Computed values

crystal  symmetry  system  method  result
SrPSe3  P21/c  (100) surface, 11.5 Å film  HSE06  ionization potential (IP) 5.91 eV
Hf2PtSe3Te3  No. 8  -  LDA  calculated Eg (direct) 0.380 eV